DFT results

We ran optB86b-vdW on r2SCAN geometries on Li_i diffusion in Mo2N [I41/amd] (remark: not checked against measurements; the host's order may not be its lowest; the perfect host can distort, which makes this less sure) and found that its activation energy for migration in three dimensions is 0.10 eV and its solution energy at the highest saddle point, relative to bulk Li is 3.27 eV.
When vacancy-mediated migration of Cu in Al2Pt [Fm-3m] (occupying the Al lattice site, associated with a missing Al atom) is calculated with PBEsol on r2SCAN geometries (remark: not checked against measurements; activation energies built on it missed their lab check), the activation energy for migration in three dimensions is 0.87 eV and the highest saddle-point energy for solute jumps, relative to the most stable solute–vacancy pair is 0.68 eV.
When Sn migration by the vacancy mechanism in VN [P-6m2] (on N's site, paired with a vacancy of N) is calculated with PBEsol on r2SCAN geometries (remark: not checked against measurements; a structure wasn't relaxed in its final electronic state; an upper bound; activation energies built on it missed their lab check), the migration barrier within the (001) plane is 3.66 eV, the upper limit on the migration energy for diffusion in all three dimensions is 4.15 eV and the highest saddle-point energy for solute jumps, relative to the most stable solute–vacancy pair is 2.47 eV.
We ran DFT-r2SCAN on diffusion of the pair of substitutional Si and a vacancy on Cu sites along the Σ5 (310)[001] symmetric tilt grain boundary in θ-CuAl2 (remark: not checked against measurements; the defect's lowest form includes an antisite, and might come apart; a path might leave an antisite behind; a lower path may exist) and found that its barrier height for diffusive migration along [001] is 1.33 eV, its barrier height for diffusive migration along [1-30] is 2.47 eV, its migration barrier along the easiest direction, referenced to bulk is 0.27 eV and its migration barrier in the easiest direction minus the bulk's, plus the segregation energy is -0.22 eV.
We ran RPBE on r2SCAN geometries on vacancy-mediated migration of Cr in Ni2Si [Pnma] (at a Ni lattice site with a paired Ni vacancy, cell axes ordered b < a < c) (remark: not checked against measurements; activation energies built on it missed their lab check) and found that its energy barrier for migration parallel to [010] is 1.37 eV, its upper bound on the migration barrier within the (100) plane is 1.60 eV, its upper limit on the migration energy for diffusion in all three dimensions is 1.66 eV and its highest saddle-point energy for solute jumps, relative to the most stable solute–vacancy pair is 1.07 eV.
When Ag_i diffusion in TaTiN2 [I41/amd] (ordered alloy) is calculated with PBEsol on r2SCAN geometries (remark: not checked against measurements), the energy barrier for migration parallel to [100] is 0.78 eV, the activation energy for migration in three dimensions is 1.01 eV, the solution energy at the highest saddle point, relative to bulk Ag is 12.22 eV, the energy cost of the true interstitial over the most stable form, where it replaces a host atom on its site is 0.07 eV and the direct interstitial hopping barrier (no intermediate substitutional configuration) is 0.71 eV.
When Au_i diffusion in zircon (ZrSiO4) (path: the lowest for long-range travel along one line, charge -1) is calculated with DFT-HSE06 (remark: not checked against measurements), the diffusion barrier is 0.40 eV.
We ran DFT-r2SCAN on Zn migration by the vacancy mechanism in TiSi2 [Cmcm] (on Si's site, paired with a vacancy of Si, axes a < c < b) (remark: not checked against measurements; activation energies built on it missed their lab check) and found that its energy barrier for migration parallel to [100] is 0.90 eV, its upper bound on the migration barrier within the (010) plane is 0.91 eV, its upper limit on the migration energy for diffusion in all three dimensions is 2.00 eV and its highest saddle-point energy for solute jumps, relative to the most stable solute–vacancy pair is 0.74 eV.
When interstitial vanadium diffusion in RhSi [Pnma] (cell setting with b < a < c) is calculated with PBEsol on r2SCAN geometries (remark: not checked against measurements), the energy barrier for migration parallel to [010] is 0.75 eV, the migration barrier within the (100) plane is 0.85 eV, the activation energy for migration in three dimensions is 1.22 eV and the solution energy at the highest saddle point, relative to bulk V is 4.10 eV.
When Pt_i diffusion in NbB2 [P6/mmm] is calculated with optB86b-vdW on r2SCAN geometries (remark: not checked against measurements), the migration barrier within the (001) plane is 4.38 eV, the upper limit on the migration energy for diffusion in all three dimensions is 4.46 eV, the solution energy at the highest saddle point, relative to bulk Pt is 11.00 eV, the energy cost of the true interstitial over the most stable form, where it replaces a host atom on its site is 4.29 eV and the direct interstitial hopping barrier (no intermediate substitutional configuration) is 0.09 eV.
When Os migration by the interstitial mechanism in HfC [Fm-3m] is calculated with DFT-r2SCAN (remark: not checked against measurements), the activation energy for migration in three dimensions is 1.09 eV and the solution energy at the highest saddle point, relative to bulk Os is 10.57 eV.
When vacancy-mediated migration of Os in Mo3Si [Pm-3n] (occupying the Mo lattice site, associated with a missing Mo atom) is calculated with DFT-r2SCAN (remark: not checked against measurements; an upper bound; activation energies built on it missed their lab check), the activation energy for migration in three dimensions is 3.07 eV and the highest saddle-point energy for solute jumps, relative to the most stable solute–vacancy pair is 2.61 eV.
We ran DD-r2SCAN on Pt_i diffusion in CuAu-type In0.5Ga0.5As (an ordered alloy, path: the lowest for long-range travel, charge 0) (remark: not checked against measurements) and found that its diffusion barrier is 0.70 eV.
We ran optB86b-vdW on r2SCAN geometries on Rh_i diffusion in TiN [Fm-3m] (remark: not checked against measurements) and found that its activation energy for migration in three dimensions is 0.50 eV and its solution energy at the highest saddle point, relative to bulk Rh is 9.86 eV.
We ran PBEsol on r2SCAN geometries on Mg migration by the interstitial mechanism in W2C [P-31m] (remark: not checked against measurements) and found that its migration barrier within the (001) plane is 1.21 eV, its activation energy for migration in three dimensions is 2.28 eV and its solution energy at the highest saddle point, relative to bulk Mg is 6.89 eV.
We ran PBEsol on r2SCAN geometries on vacancy-mediated migration of Sn in W [Pm-3n] (occupying the W lattice site, associated with a missing W atom) (remark: not checked against measurements) and found that its activation energy for migration in three dimensions is 3.32 eV, its highest saddle-point energy for solute jumps, relative to the most stable solute–vacancy pair is 1.39 eV and its solute–vacancy binding energy (positive = attractive) is 0.89 eV.